Computed values

CH2CHCH2 adsorbed on the Mo (110) facet | RPBE//rev-vdW-DF2 (remark: the same calculation in rev-vdW-DF2 missed its lab check) | reaction energy of formation from gaseous CH4 and gaseous H2: 2.42 eV
Si-N cleavage reaction in silicon nitride wet etching by aqueous H2F3⁻ (model cluster Si(OH)3-NHSiH3), explicit solvation by 3 further H2O, 1 mol dm⁻³ etchant, by an associative mechanism | LC-ωPBE-D3(BJ)/SMD//B3LYP-D4 (remark: this method missed its lab check; the change with temperature is unreliable; ωB97M-V's Si-N barriers are far below those from measured etch rates) | base-10 logarithm of the per-bond Eyring rate in s⁻¹ at 80 °C and an etchant concentration of 1 mol L⁻¹: 2.5
Co impurity at the fcc-Cu Σ13(431)[-111] STGB, A = 0.98 nm² per solute | DFT (r2SCAN) (remark: not checked against measurements) | solute segregation energy at the as-cleaved fracture surface, no redistribution to more stable sites, relative to a substitutional site in bulk Cu (negative means attraction to the surface): 0.18 eV
monoclinic gallium(III) oxide, As_Ga defect, Ga_oct site, charge state +2, n_def = 1 × 10²⁰ cm⁻³, scattering by free carriers not included, isotropic average | PBEsol (partly with r²SCAN force constants) + T-matrix and Boltzmann transport (remark: the same calculation in r2SCAN missed its lab check on dopants that give free carriers; the defect's scattering is probably a little low) | lattice thermal conductivity κL at 300 K including only the force-constant perturbation of the defect: 15.7 W/mK
amorphous Al2O3 with 7.2×10¹⁴ OH/cm², reaction O-H* + MoO2Cl2 → O-MoO2Cl* + HCl at a full inhibitor layer of trichloro(propyl)silane (bound by Si(nPr)Cl3 + H* → SiC3H7Cl2* + HCl; 2.7 per nm²), supercell area 1.11 nm², p_gas = 10 Pa | transition-state theory on HSE06-D3(BJ)//r²SCAN+rVV10 (remark: not checked against measurements; from a constrained structure, not a true saddle; one patch of a glass that a learned potential made; the slab has a lower form; with estimated vibrations) | activation energy of the reaction from the adsorbed state, from the local Arrhenius slope at 400 °C: 1.12 eV | decadic logarithm of the rate coefficient in s⁻¹ for reaction out of the adsorbed state at 400 °C: 3.1 | log10 of the reactive uptake coefficient at 400 °C: -7.8
a-InGaZnO4 at a low density of 5.53 g/cm³, O atom (bonded to 1 In and 2 Zn; 3.50 Å from the defect) at an O vacancy holding one H (charge -1; as H on metal; the missing O was bonded to 2 In and 1 Ga; nearest metals In at 1.4 Å, In at 2.1 Å, Ga at 2.7 Å, Ga at 3.2 Å and Zn at 3.2 Å) | DFT (r2SCAN) (remark: not checked against measurements; a learned potential made the glass; it may ionize in a larger cell; metals trap two of the electrons, and in HSE06 such forms are almost never as stable as charge +1; without the cell's charged background, about 0.2 eV higher per unit of positive charge; with the core hole its sign may differ) | O 1s binding energy shift in the initial-state approximation, relative to the O mean in the pristine film: 0.10 eV | initial-state oxygen 1s core-electron binding energy minus that of the same atom without the defect: 0.05 eV
the gas-phase dissociative electron attachment e⁻ + IrCp(CO)(py) → IrCp(CO)⁻ + pyridine, py: pyridine | B2GP-PLYP-D3(BJ)//ωB97X-D3(BJ) (remark: not checked against measurements) | 0 K thermochemical threshold energy: 0.32 eV
ZrO2 + 6.25 at.% Si (cation basis), orthorhombic Pbca, antipolar, epitaxially strained to the (111) plane of the polar phase at +1% biaxial strain, in its own lowest-energy orientation, single Zr30Si2O64 SQS | r²SCAN+rVV10 | ECN of Si: 4.3 | average bond length lav of Si: 1.724 Å | ECN of Zr: 6.7 | average bond length lav of Zr: 2.154 Å | ECN of O: 3.1 | average bond length lav of O: 2.098 Å
hydroxylated monoclinic HfO2(-111) with terminal and bridging OH densities of 2.3 and 2.3 nm⁻² respectively, band of the bend of OH bonded to two Hf (the 2nd highest in wavenumber of 5 such; one mode per cell) at the reacting site before the step O-H* + O-HfCl3* → (O)2HfCl2* + HCl (earlier: HfCl4 binds at O-H and loses Cl as HCl), cell area 1.3 nm² | r²SCAN+rVV10 (remark: such values missed their lab check in r2SCAN+rVV10) | harmonic vibrational frequency: 933 cm⁻¹ | harmonic vibrational frequency upon H-to-D isotopic substitution: 672 cm⁻¹
gas-phase reaction Al(CH3)3 + HI → Al(CH3)2I + CH4 | PBE0-D3(BJ)//ωB97X-D3(BJ) (remark: the same calculation in ωB97M-V missed its lab check on activation energies) | enthalpy barrier at 298 K with respect to the free reactants on the singlet potential energy surface: -13.4 kJ mol⁻¹
free-standing (111) slab of nonpolar orthorhombic (Pbcn) Hf0.5Zr0.5O2 with 5 cation layers, Miller indices referred to a 4.9 × 5.7 × 5.2 Å cell, alternating Hf and Zr planes, 2 H2O adsorbed per 48 Å² cell on each surface | LDA on r²SCAN+rVV10 geometries (remark: not checked against measurements) | energy with respect to the bulk monoclinic (P21/c) phase and isolated H2O at 0 K: 219.5 meV per cation | polymorph energy of the bulk from which the slab was cut, measured from the monoclinic (P21/c) bulk: 194.4 meV per cation
a Si dangling bond (backed by two N and one O) with P in place of the Si near the interface of SiO2 on Si3N4, 0.7 Å into the amorphous Si3N4 from interface 2 | TASK (remark: one site in one model; one charge is only metastable; the glass itself may hold the carrier; the same calculation in HSE06 missed its lab check) | E(+1/0) − EV, with EV of amorphous Si3N4: -0.04 eV
Y-doped tetragonal (P42/nmc) HfO2 with Y on 12.5% of cation sites and compensating vacancies on 3.12% of O sites, epitaxially strained to the (111) plane of the polar phase at 0% biaxial strain, in its own lowest-energy orientation, single Hf28Y4O62 SQS | r²SCAN+rVV10 (remark: the tetragonal cell is distorted, and is tetragonal only on average) | ECN of Y: 7.6 | average bond length lav of Y: 2.330 Å | ECN of Hf: 6.7 | average bond length lav of Hf: 2.139 Å | ECN of O: 3.5 | average bond length lav of O: 2.157 Å
the sublimation 1/2 Rh2(C11H19N2)4(s) → RhC22H38N4(g) (C11H19N2 has SMILES CC(C)(C)c1cc(C(C)(C)C)[n-]n1), molecular crystal, space group C2/c, 2 formula units per primitive cell | r²SCAN-D4//rev-vdW-DF2 (remark: the same calculation in rev-vdW-DF2 missed its lab check on differences between like compounds) | static-lattice sublimation energy: 313.6 kJ mol⁻¹ | latent heat of sublimation at 298 K: 308.1 kJ mol⁻¹
ferroelectric orthorhombic (Pca2_1) Hf0.5Zr0.5O2(111) sandwiched between short-circuited Au(111) electrodes, idealized single-domain stack with sharp interfaces, ordered alloy film of 6 cation planes, its in-plane lattice imposed on cubic close-packed Au, polarization taken as the change from cubic fluorite | RPBE on r²SCAN+rVV10 geometries (remark: the same calculation in HSE06 missed its lab check; the electrode is strained by up to 7.2%; an electrode reconstructed) | electron SBH at the interface on the tail side of the polarization vector: 2.29 eV | electron barrier Φe at the interface with positive bound polarization charge: 1.95 eV | Φp (P pointing away from the interface): 1.86 eV | hole barrier Φh at the interface with positive bound polarization charge: 2.20 eV
step CpTiCl3 + Al(CH3)2Cl → CpTiCl2 + Al(CH3)2Cl2 with all species adsorbed on the Al-terminated Al3Ti(110) facet | optB88-vdW//rev-vdW-DF2 (remark: the same calculation in rev-vdW-DF2 missed its lab check; an adsorbate has partly split; only an estimate, as no saddle converged; the top lies below the separated reactants or products) | barrier height from the separately adsorbed reactants: -0.10 eV
perovskite-type SrTiO3 in which barium replaces 1 of the strontium atoms in 4 formula units, (001) film clamped to the lattice of SrVO3, space group Cmm2, pseudocubic axes a ≤ b | DFT (LDA) (remark: not checked against measurements; for one orientation of the dopants; the cell is polar, so this may be a frozen ferroelectric's response; omits the quantum motion that keeps real SrTiO3 non-polar; includes local shifts around the defects) | point-charge polarization with formal ionic charges: 20.5 μC cm⁻²
Ru(0001), with a full layer of H in fcc hollows, reaction aniline → C6H6N* + H* (by C-H scission), 1.01 nm² cell | r²SCAN+rVV10 | partial charge of the reacting C atom at the transition state from Bader analysis: -0.19 e | partial charge of the reacting H atom at the transition state from Bader analysis: -0.02 e
amorphous phase of In-Ga-Zn-O with 3:1:2 cation stoichiometry, O atom (bonded to 2 In, 1 Ga and 1 Zn; 2.93 Å from the defect) at an O vacancy (charge +2; the missing O was bonded to 2 In and 1 Zn; nearest metals Zn at 2.0 Å, In at 2.3 Å, In at 2.6 Å, Ga at 3.2 Å and Zn at 3.3 Å) | LAK on r²SCAN geometries (remark: such values missed their lab check; a learned potential made the glass; the sign means little, as η is near 1) | ¹⁷O C_Q: -2.35 MHz
Al replacing one Ni atom at a depth of 0.7 Å in Ni-terminated δ-Ni2Si(100), indexed with b < a < c, Al off-site after relaxation | BEEF-vdW on rescaled rev-vdW-DF2 geometries (remark: the same calculation in rev-vdW-DF2 missed its lab check on pure metals; reference state: a host atom moved far off its site) | E_seg (vs. equivalent site 3.8 Å deep, negative when this site is preferred): -0.61 eV
B2 ruthenium aluminide (Pm-3m), Mo_Al defect | DFT (r2SCAN) (remark: not checked against measurements) | relaxation volume: 3.2 Å^3 | dE_f/dε for biaxial strain in the (001) plane, tension positive: -47 meV/% | ∂E_form/∂ε for [100] uniaxial loading with free lateral relaxation, tensile strain positive: -16 meV/%
bare W(110), reaction AlMe3 → AlMe2* + Me* (AlMe3 = trimethylaluminium) at a full inhibitor layer of butanethiol (bound by BuSH → C4H9* + S* + ½ H2; 2.7 per nm²), 1.48 nm² cell, gas at 10 Pa | transition-state theory on rev-vdW-DF2//r²SCAN+rVV10 (remark: not checked against measurements; from a constrained structure, not a true saddle; the inhibitors move aside, over an unknown barrier; the top may be a constrained point on the way into the layer; with estimated vibrations) | activation energy of the reaction from the adsorbed state, from the local Arrhenius slope at 250 °C: 1.16 eV | decadic logarithm of the rate coefficient in s⁻¹ for reaction out of the adsorbed state at 250 °C: 4.3 | decadic logarithm of the reverse reaction rate constant, k in s⁻¹, at 250 °C: 4.6 | base-10 logarithm of the per-site forward rate in s⁻¹ at 250 °C, assuming no reverse reaction: -2.4
Ti(C2H5)F3* → TiF3* + C2H5* on Al-terminated γ-TiAl(110) | harmonic transition-state theory on RPBE//rev-vdW-DF2 | log10 of the forward rate constant in s⁻¹ at 200 °C: 3.9 | log10 of the forward rate constant in s⁻¹ at 300 °C: 5.6 | log10 of the forward rate constant in s⁻¹ at 400 °C: 6.9
Cl-adsorbed Ge(100) (θ = 3.1 Cl/nm², clean starting surface: p(2×2), buckled dimers), removal of one surface atom as GeCl2(g), 1.28 nm² surface cell | HSE06//r²SCAN+rVV10 (remark: not checked against measurements; an upper bound) | energy of removal at the most favourable site found, using surface ligands where any are needed: 3.24 eV
wurtzite AlN alloyed with La at 33.3% of the cation sites, σ = 0, monodomain, single SQS configuration, Al32La16N48 | hybrid DFT (HSE06) (remark: not checked against measurements) | e33: 1.12 C m⁻² | e31: -0.84 C m⁻² | e15: -0.77 C m⁻² | piezoelectric modulus e31,f of a laterally clamped film: -1.33 C m⁻²
gas-phase DEA reaction GeCl2Br2 + e⁻ → GeClBr2⁻ + Cl | ωB97M-V//ωB97X-D3(BJ) (remark: not checked against measurements) | 0 K thermochemical threshold energy: -0.19 eV
O vacancy with added 2 H near the interface of Al2O3 on Si(001), 0.2 Å into the amorphous Al2O3 from interface 1, the upper (001) face of Si against Al2O3 | hybrid DFT (HSE06) (remark: one site in one model; shallow levels aren't counted; the passivant doesn't stay bonded at the defect; includes a wider rearrangement of the stack; its depth differs with its charge) | preferred charge state for a Fermi level at the Si valence-band edge: 2 e | most stable charge state for a Fermi level at the Si conduction-band edge: 0.00 e
gallium(III) arsenide, Ir_i defect, total magnetic moment 2 μB for q = +1 and 1 μB for q = 0, metastable configuration at q = +1 | hybrid DFT (HSE06) (remark: the spin is unsure; such barriers missed their lab check, and real ones can be far lower) | nonradiative hole capture barrier in the Marcus approximation, charge state 0 before capture: 0.01 eV
adsorbate-free Al(111), reaction MoCl4* → MoCl3* + Cl* (further dissociation; following MoCl5 → MoCl4* + Cl*; the grafted Mo is bonded to four Al of the surface), 1.10 nm² surface cell | RPBE//r²SCAN+rVV10 (remark: not checked against measurements; a higher saddle may lie on the way; other bonds change too; the saddle covers only part of the step; the saddle may be that of another motion) | activation barrier: 0.45 eV | activation energy for the back reaction: 0.09 eV
solid Ru(C5Me5)2, molecular crystal, space group Cmce, 2 formula units per primitive cell, hypothetical packing copied from the Fe analogue | rev-vdW-DF2 (remark: this method missed its lab check on differences between like compounds) | Δ_subE_ZPE: -3.8 kJ mol⁻¹
wurtzite beryllia (P6_3mc), Zn_Be defect, uncharged defects, mean over crystal directions | PBEsol (partly with r²SCAN force constants) + T-matrix and Boltzmann transport (remark: the same calculation in r2SCAN missed its lab check) | κ_lat(300 K) at a defect concentration of 1×10¹⁷ cm⁻³: 370 W/mK | lattice thermal conductivity at 300 K for a defect concentration of 1 × 10¹⁸ cm⁻³: 364 W/mK | κL at 300 K with 1 × 10¹⁹ defects/cm³: 321 W/mK | phononic thermal conductivity at 300 K with 1 × 10²⁰ defects per cubic centimeter: 179 W/mK | lattice thermal conductivity κL (300 K, 1e21 defects/cm³): 51.0 W/mK
yttrium monosilicide (Cmcm), substitutional Y on the Si sublattice paired with a single Si vacancy | DFT (r2SCAN) (remark: not checked against measurements; uses lower magnetic states in which it wasn't relaxed) | migration volume along c: 7.5 Å^3 | Vineyard attempt frequency along c: 70 THz | modulus of the saddle-point imaginary phonon frequency for c-axis migration: 4.6 THz